According to DFT-PBEsol, Co2MnAl (P4/mmm) has a density of states within about 0.2 eV of the Fermi level of 0.464 states/eV per atom, a mean Fermi velocity of 2.864 10⁵ m/s, a spin polarisation near the Fermi level of 82.56 %, a shear modulus (Hill average) of 117.5 GPa, a Young's modulus (Hill average) of 297.5 GPa and an elastic constant C11 of 396.0 GPa.